Simulation summary

NbCaSbO6 (P-31c) | r2SCAN with spin–orbit coupling | valence-band spin splitting: 0.00 meV | valence-band spin-splitting coefficient α: 0.00 eV Å | SOC-induced conduction-band spin splitting: 0.00 meV | SOC-induced spin-splitting parameter α (conduction band): 0.00 eV Å
ZrK2GeS5 (Cmc21) | r2SCAN with spin–orbit coupling | valence-band spin splitting: 0.00 meV | SOC-induced conduction-band spin splitting: 0.00 meV
RbNa3Be4Cl12 (R32) | r2SCAN with spin–orbit coupling | valence-band spin splitting: 0.00 meV | SOC-induced conduction-band spin splitting: 0.00 meV
barium aluminum tantalate (R-3m) | r2SCAN with spin–orbit coupling | valence-band spin splitting: 0.00 meV | valence-band spin-splitting coefficient α: 0.00 eV Å | SOC-induced conduction-band spin splitting: 0.00 meV | SOC-induced spin-splitting parameter α (conduction band): 0.00 eV Å
CuLiF4 (C2/m) | r2SCAN with spin–orbit coupling | valence-band spin splitting: 0.00 meV | valence-band spin-splitting coefficient α: 0.00 eV Å | SOC-induced conduction-band spin splitting: 0.00 meV | SOC-induced spin-splitting parameter α (conduction band): 0.00 eV Å
Sn2BaO3 (Imma) | r2SCAN with spin–orbit coupling | valence-band spin splitting: 0.00 meV | valence-band spin-splitting coefficient α: 0.00 eV Å | SOC-induced conduction-band spin splitting: 0.00 meV | SOC-induced spin-splitting parameter α (conduction band): 0.00 eV Å
IrInF6 (C2/m) | r2SCAN with spin–orbit coupling | valence-band spin splitting: 0.00 meV | valence-band spin-splitting coefficient α: 0.00 eV Å | SOC-induced conduction-band spin splitting: 0.00 meV | SOC-induced spin-splitting parameter α (conduction band): 0.00 eV Å
C18H28N2O2 (P-1) | r2SCAN with spin–orbit coupling | valence-band spin splitting: 0.00 meV | valence-band spin-splitting coefficient α: 0.00 eV Å | SOC-induced conduction-band spin splitting: 0.00 meV | SOC-induced spin-splitting parameter α (conduction band): 0.00 eV Å